At the B3LYP-D4/C-PCM with no outer waters level, WO2(C2H2O3)(OH)2²⁻ (aq) (distorted octahedral, singlet, ligand bound by 1 alcohol O and 1 carboxyl O; ligand, in any protonation state: glycolate) shows a length of the W–O bond to the ligand's alcohol group of 2.027 angstrom, a distance from the W center to the coordinated carboxyl oxygen of 2.308 angstrom, a minimum W=O(oxo) bond length of 1.758 angstrom, a maximum W=O distance of 1.764 angstrom and a length of the W–O(H) bond of 1.998 angstrom.
According to B3LYP-D4/C-PCM with no outer waters, WO2(C4H3O5)(OH)²⁻ (aq) (distorted octahedral, singlet, ligand bound by 1 alcohol O and 2 carboxyl O; ligand, in any protonation state: L-malate) has a length of the W–O bond to the ligand's alcohol group of 1.957 angstrom, a distance from the W center to the coordinated carboxyl oxygen of 2.252 angstrom, a d(W–O_oxo) of 1.754 angstrom and a length of the W–O(H) bond of 1.944 angstrom.